Calculated properties

At the PBEsol+DMFT level, Sr2Pd2Mn2Si3Ge (space group C2, no. 5) shows a largest long-lived d-shell local moment in the paramagnetic state of 2.618 μ_B and a max. d-shell μ_inst of 3.034 μ_B.

According to PBEsol+DMFT, IrRh3 (space group Cmmm) has a largest long-lived d-shell local moment in the paramagnetic state of 0.131 μ_B, a max. d-shell μ_inst of 1.311 μ_B and a ratio of the quasiparticle effective mass to the band mass of 1.158.

According to PBEsol+DMFT, Fe3Cu (space group P6_3/mmc, no. 194) has a largest long-lived d-shell local moment in the paramagnetic state of 1.949 μ_B, a max. d-shell μ_inst of 2.459 μ_B and a ratio of the quasiparticle effective mass to the band mass of 5.179.

At the PBEsol+DMFT level, ZnNi2Ga (space group P4/mmm, no. 123) shows a largest long-lived d-shell local moment in the paramagnetic state of 0.071 μ_B, a max. d-shell μ_inst of 0.951 μ_B and a ratio of the quasiparticle effective mass to the band mass of 1.302.

According to PBEsol+DMFT, RuPt (space group P4/mmm, no. 123) (sheared by +3.6% between the [100] and [001] axes) has a largest long-lived d-shell local moment in the paramagnetic state of 0.247 μ_B, a max. d-shell μ_inst of 1.618 μ_B and a ratio of the quasiparticle effective mass to the band mass of 1.202.

According to PBEsol+DMFT, Co5Ir (space group C2/m, no. 12) has a largest long-lived d-shell local moment in the paramagnetic state of 0.712 μ_B, a max. d-shell μ_inst of 1.611 μ_B and a ratio of the quasiparticle effective mass to the band mass of 1.983.

According to PBEsol+DMFT, Ge2NiF6 (space group P-3, no. 147) has a largest long-lived d-shell local moment in the paramagnetic state of 1.938 μ_B and a max. d-shell μ_inst of 1.954 μ_B.

According to PBEsol+DMFT, MgRh3B (space group Pm-3m, no. 221) has a largest long-lived d-shell local moment in the paramagnetic state of 0.114 μ_B, a max. d-shell μ_inst of 1.194 μ_B and a ratio of the quasiparticle effective mass to the band mass of 1.208.

At the PBEsol+DMFT level, ZrRhP (space group F-43m) shows a largest long-lived d-shell local moment in the paramagnetic state of 0.000 μ_B and a max. d-shell μ_inst of 1.197 μ_B.

At the PBEsol+DMFT level, V3Pt5 (space group Amm2) shows a largest long-lived d-shell local moment in the paramagnetic state of 0.673 μ_B, a max. d-shell μ_inst of 2.020 μ_B and a ratio of the quasiparticle effective mass to the band mass of 1.440.

At the PBEsol+DMFT level, Mn2PtGe (space group P4/mmm, no. 123) (-2.4% axial strain in the [100] direction) shows a largest long-lived d-shell local moment in the paramagnetic state of 3.496 μ_B and a max. d-shell μ_inst of 3.663 μ_B.

At the PBEsol+DMFT level, Y2Rh4AlGa3 (space group Amm2, no. 38) shows a largest long-lived d-shell local moment in the paramagnetic state of 0.023 μ_B, a max. d-shell μ_inst of 1.169 μ_B and a ratio of the quasiparticle effective mass to the band mass of 1.032.

At the PBEsol+DMFT level, MnGa (space group P2_13, no. 198) shows a largest long-lived d-shell local moment in the paramagnetic state of 2.918 μ_B and a max. d-shell μ_inst of 3.232 μ_B.

At the PBEsol+DMFT level, LiRuSb2O6 (space group R3, no. 146) shows a largest long-lived d-shell local moment in the paramagnetic state of 0.718 μ_B, a max. d-shell μ_inst of 1.407 μ_B and a ratio of the quasiparticle effective mass to the band mass of 2.214.

According to PBEsol+DMFT, MgScTiCSn (space group Pmmm, no. 47) (+1.5% axial strain in the [010] direction) has a largest long-lived d-shell local moment in the paramagnetic state of 0.356 μ_B, a max. d-shell μ_inst of 1.629 μ_B and a ratio of the quasiparticle effective mass to the band mass of 1.311.

According to PBEsol+DMFT, PdZnSb2 (space group P-3m1) has a largest long-lived d-shell local moment in the paramagnetic state of 0.023 μ_B, a max. d-shell μ_inst of 0.718 μ_B and a ratio of the quasiparticle effective mass to the band mass of 1.007.